With PBEsol, we obtain for a (10-10)-oriented Ca<sub>3</sub>N<sub>2</sub> surface in R-3c (7.1 Å thick layer) a valence band maximum below the vacuum level of 2.23 eV.

Calculations on MgAg<sub>2</sub>SnSe<sub>4</sub> in I-42m with LDA yield a computed energy gap of 0.00 eV.

With r2SCAN+SOC, we obtain for Pb<sub>2</sub>CdS<sub>2</sub>Se in P1 a computed widest gap in the density of states around E<sub>F</sub> of 0.886 eV and a computed electronic gap between occupied and empty levels of 0.886 eV.

Calculations on delafossite LaCuO<sub>2</sub> in R-3m with PBEsol yield a computed widest gap in the density of states around E<sub>F</sub> of 2.413 eV and a computed electronic gap between occupied and empty levels of 2.413 eV.

With PBEsol, we obtain for a (0001) film of Y4Ru2Ag (about 8 Å thick (on the ordered crystal's own axes), with Er for the outermost Y) a total magnetic moment per atom of 0.74 Bohr magnetons per atom.

Calculations on a (010)-oriented SrLaAgSe<sub>3</sub> surface in P2<sub>1</sub>/m (8.5 Å thick layer) with mBEEF yield an electron affinity of 3.10 eV.

Calculations on a (110)-oriented Mg<sub>2</sub>NiCu surface in Fm-3m (8.7 Å thick layer) with optPBE-vdW yield a density of states N(E) averaged over approximately E<sub>F</sub> ± 0.2 eV of 0.508 states/eV per atom.

With r2SCAN, we obtain for a slab cut parallel to the (110) plane of IrIn<sub>2</sub> (approximately 9 Å thick, with Sn on the outermost In sites) (remark: doubtful) a density of states N(E) averaged over approximately E<sub>F</sub> ± 0.2 eV of 0.514 states/eV per atom.

Calculations on the (101) surface of ThCr2Si2-type BaRh2As2 in I4/mmm (7.7 Å film) with PBEsol yield a density of states N(E) averaged over approximately E<sub>F</sub> ± 0.2 eV of 0.319 states/eV per atom.

With PBEsol+D3, we obtain for a neutral vacant Mg site in MgZnO<sub>2</sub> in P-4m2 (simulation box of 32 atoms) a total spin moment m<sub>s</sub> of the cell of 2 Bohr magnetons and a highest spin magnetic moment among all atomic sites of 0.488 Bohr magnetons.

Calculations on Si incorporated on the Al sublattice (site 3 of 6) in RuCu<sub>3</sub>Al<sub>6</sub> in P3m1 (1 of 24 replaced) with r2SCAN+rVV10 (remark: doubtful: it includes the strain energy of another functional's geometry) yield a ΔE<sub>sub</sub> of 0.29 eV.

Calculations on a (110)-oriented Rh<sub>3</sub>Co<sub>7</sub> surface in Amm2 (7.8 Å thick layer) with PBEsol yield a specific surface energy of 2.72 J/m².

Calculations on a (10-10)-oriented YRhZn surface in P-62m (6.1 Å thick layer) with r2SCAN yield a specific surface energy of 1.49 J/m².

With LDA, we obtain for a neutral Cs self-interstitial in CsYCdBr<sub>6</sub> in P312 (pure-element reservoirs, 27-atom supercell) (remark: doubtful: it includes the strain energy of another functional's geometry) an E<sub>f</sub> of -1.28 eV.

With LDA, we obtain for Ba<sub>4</sub>SnS<sub>5</sub> in I4/m a heat of formation of -1.88 eV/atom.

With PBEsol+D3(BJ), we obtain for a neutral vacant Hg site (next to 4 S) in Hg<sub>2</sub>Zn<sub>5</sub>S<sub>6</sub>Se in P1 (pure-element reservoirs, 28-atom supercell) (remark: doubtful: it includes the strain energy of another functional's geometry) an E<sub>f</sub> of 2.94 eV.